DFT results

Q: What does DFT (r2SCAN) give for SrNbNO2 (space group P4mm)?
A: The bulk modulus is 92 GPa.

Q: What does Stillinger-Weber (force field) give for Cd7S4Se3 (space group Imm2)?
A: The bulk modulus is 58 GPa.